| crystal | symmetry | case | functional | remark | electron effective mass [m₀] |
|---|---|---|---|---|---|
| As2S3 | P-1 | +1% uniaxial strain along [010] | r²SCAN+D3(BJ) | doubtful | 0.92 |